ωB97X-D3(BJ) gives gaseous SnMe(OMe)3⁺ (doublet, cation of: trimethoxo(methyl)tin) a charge on the Sn atom from Hirshfeld population analysis (HPA) of 0.82 e, a q_Hirshfeld(CH₃) of 0.09 e, a lowest charge on any coordinated methoxy group from Hirshfeld population analysis of -0.12 e, a most positive Hirshfeld fragment charge of a methoxo (OCH₃) ligand of 0.33 e, a Hirshfeld N_α − N_β for the Sn atom of 0.01 and an integrated Hirshfeld spin density on the methyl group of 0.00. ωB97X-D3(BJ) gives gaseous SnH(NH2)2⁺ (singlet, cation of: diamidohydridotin) a charge on the Sn atom from Hirshfeld population analysis (HPA) of 0.93 e, a Hirshfeld charge on the terminal H atom bonded to the central Sn of 0.03 e and a Hirshfeld charge per amido ligand of 0.02 e. ωB97X-D3(BJ) predicts that gaseous SnH(OH)2⁻ (singlet, anion of: hydridodihydroxotin) has a charge on the Sn atom from Hirshfeld population analysis (HPA) of 0.00 e, a Hirshfeld charge on the terminal H atom bonded to the central Sn of -0.22 e and a Hirshfeld partial charge of each hydroxide ligand of -0.39 e. ωB97X-D3(BJ) gives gaseous SnCl2(NEt2) (name: dichloro(diethylamido)tin) a charge on the Sn atom from Hirshfeld population analysis (HPA) of 0.31 e, a minimum Hirshfeld charge on a single Cl atom of -0.30 e, a most positive Cl net atomic charge by Hirshfeld partitioning of -0.28 e, a q_Hirshfeld(NEt2) of 0.27 e, a Hirshfeld N_α − N_β for the Sn atom of 0.01 and a least positive Hirshfeld spin population of any chlorine atom of 0.00. ωB97X-D3(BJ) gives gaseous SnMeF⁻ (doublet, anion of: fluoro(methyl)tin) a charge on the Sn atom from Hirshfeld population analysis (HPA) of -0.25 e, a q_Hirshfeld(CH₃) of -0.33 e, a charge on the F atom from Hirshfeld population analysis (HPA) of -0.42 e, a Hirshfeld N_α − N_β for the Sn atom of 0.89, an integrated Hirshfeld spin density on the methyl group of 0.07 and a Hirshfeld N_α − N_β for the F atom of 0.04. ωB97X-D3(BJ) gives gaseous Sn(tBu)⁻ (triplet, anion of: (tert-butyl)tin) a charge on the Sn atom from Hirshfeld population analysis (HPA) of -0.54 e, a Hirshfeld (stockholder) charge of the tertiary butyl group of -0.46 e, a Hirshfeld N_α − N_β for the Sn atom of 1.77 and a Hirshfeld spin population on the tert-butyl ligand of 0.23. ωB97X-D3(BJ) gives gaseous Sn(O)Me⁺ (singlet, rearranged, cation of: methyloxotin) a charge on the Sn atom from Hirshfeld population analysis (HPA) of 1.03 e and a charge on the O atom from Hirshfeld population analysis (HPA) of -0.28 e. ωB97X-D3(BJ) predicts that gaseous Sn(tBu)(NMe2)⁻ (doublet, anion of: (tert-butyl)(dimethylamido)tin) has a charge on the Sn atom from Hirshfeld population analysis (HPA) of -0.15 e, a Hirshfeld (stockholder) charge of the tertiary butyl group of -0.41 e, a net charge on the dimethylamino ligand from Hirshfeld population analysis of -0.44 e, a Hirshfeld N_α − N_β for the Sn atom of 0.80, a Hirshfeld spin population on the tert-butyl ligand of 0.11 and a Hirshfeld spin on the dimethylamide ligand of 0.09.